Simulation summary

| crystal | space group | case | method | remark | result |
|---|---|---|---|---|---|
| PbZrO3 | Pbam | N on O's site, on the 4f site with 2 Zr neighbours at a mean 2.05 Å | r2SCAN meta-GGA | - | no. of unpaired electrons for defect charge +5 0.0; no. of unpaired electrons for defect charge +2 1; no. of unpaired electrons for defect charge +1 0.0; no. of unpaired electrons for defect charge -1 0.0 |
| a shorted capacitor of polar (Pca21) ZrO2 (001) between Mo(110) electrodes | - | 8 cation planes thick, bcc Mo strained to fit the film, abrupt single-domain model, polarization counted from cubic fluorite, with 1 O removed for each outermost cation at its top interface, polarized away from the top interface | LDA on r2SCAN+rVV10 geometries | not checked against measurements | out-of-plane electric field E_z inside the film (negative if antiparallel to P) 1.0 MV/cm |